{"formula": "HfZrO4", "sg": "P-1", "case": "Pb on Hf's site, an ordered alloy", "xc": "r²SCAN", "r_min(Pb–O), charge state q = 0 [angstrom]": 2.11, "displacement of Pb from the lattice site in charge state 0 [angstrom]": 0.05, "r_min(Pb–O), charge state q = -2 [angstrom]": 2.24, "displacement of Pb from the lattice site in charge state -2 [angstrom]": 0.12}